Computed values

We ran r2SCAN+SOC on BaMgAl in I4/mmm and found that its mean atomic volume is 32.0 Å³/atom.
We ran GGA-PBEsol on Rb₂KTeH in P4/mmm (+2% uniaxial strain along [100]) and found that its mean atomic volume is 33.0 Å³/atom.
We ran HSE on MnCo₅Pt₂ in I4/mmm (remark: doubtful) and found that its mean atomic volume is 13.3 Å³/atom.
We ran PET-MAD-S 1.6+D3(BJ) (machine-learned potential) on Ba₂Ag₂SeTeH₂ in P4mm and found that its mean atomic volume is 23.0 Å³/atom.
When Au₅In in P4/mmm is calculated with HSE, the mean atomic volume is 18.6 Å³/atom.
When H₃S₂ in P1 is calculated with HSE06+D3, the mean atomic volume is 16.6 Å³/atom.
We ran GGA-PBEsol on Li₄HfS₄ in I4̄2m and found that its mean atomic volume is 21.5 Å³/atom.
When ZrTaW₂Ge₂ in P4mm is calculated with GGA-PBEsol, the mean atomic volume is 16.7 Å³/atom.
We ran r2SCAN+SOC on PbGe₂Si₅ in Pmm2 and found that its mean atomic volume is 22.8 Å³/atom.
We ran HSE on Ba₄Mg₃ZnAl₂ in Cm and found that its mean atomic volume is 34.3 Å³/atom.
We ran SevenNet-l3i5 (machine-learned potential) on K₃AuO₂ in Ibam and found that its mean atomic volume is 21.5 Å³/atom.
When Sn₂Pt₂S₄TeSe₃ in Cm is calculated with r2SCAN+D3(BJ), the mean atomic volume is 23.4 Å³/atom.